According to optB88-vdW, IrFeLaSi<sub>2</sub> in F222 (F222 order) (remark: doubtful: it includes the strain energy of another functional's geometry) has an E<sub>f</sub> of -0.8 eV/atom. At the DFT-r2SCAN level, ZnMgO<sub>2</sub> in Pna2<sub>1</sub> shows an E<sub>f</sub> of -2.3 eV/atom.